Calculated properties

With Vashishta (force field), we obtain for 2H-silicon carbide an energy relative to the P3m1 phase of 9.23 meV atom⁻¹.